Simulation summary

r2SCAN predicts that La5YMg6 (Cmmm) has an orbital-resolved DOS at E$_{F}$ for La 5d (eV⁻¹ per La atom) of 1.48, an orbital-resolved DOS at E$_{F}$ for La 4f (eV⁻¹ per La atom) of 0.13 and an orbital-resolved DOS at E$_{F}$ for Y 4d (eV⁻¹ per Y atom) of 1.46.

r2SCAN+rVV10 gives Ba2OIF (Cmme) a valence-band separation E$_{v1}$ − E$_{v2}$ of 0.05 eV.

r2SCAN predicts that MgHfO$_{3}$ (magnesium hafnate) (Pnma, no. 62) has a ΔE$_{hull}$ of 108 meV atom⁻¹, a cohesive energy E$_{c}$ of 6.68 eV per atom, a crystal density of 7.39 g cm⁻³ and a formation energy per atom including spin-orbit coupling of -3.360 eV per atom.

r2SCAN predicts that U3Ni5Al19 (Cmcm) has a D(E$_{F}$) of 0.34 per eV per atom.

r2SCAN gives CuPt$_{6}$Mn$_{5}$ (Immm, no. 71) a resistivity × MFP, worst axis of 45.8 ×10⁻¹⁶ Ω m².

r2SCAN+rVV10 predicts that tetragonal BiOI (P4/nmm) has a magnitude of the O quadrupole coupling constant of 0.747 MHz, a highest NQR transition frequency for O of 0.224 MHz, a V$_{zz}$(I) of -1.83 ×10²¹ V/m², a η of the EFG at I of 0.00, a magnitude of the I quadrupole coupling constant of 30.5 MHz and a highest NQR transition frequency for I of 9.16 MHz.

r2SCAN gives Al$_{4}$Ag$_{3}$MgSr$_{2}$ (P-4m2, no. 115) an imaginary part of the interband dielectric function at 0.5 eV of 67, an imaginary part of the interband dielectric function at 0.75 eV of 33, an imaginary part of the interband dielectric function at 1 eV of 19, an imaginary part of the interband dielectric function at 1.25 eV of 17, an imaginary part of the interband dielectric function at 1.5 eV of 18 and an imaginary part of the interband dielectric function at 2 eV of 11.

r2SCAN gives Co2NiRh5 (I4/mmm) a spectral width of the indefinite-permittivity range of 0.00 eV and an absorptive part ε$_{2}$ of the interband dielectric function averaged from 800 to 2500 nm of 71.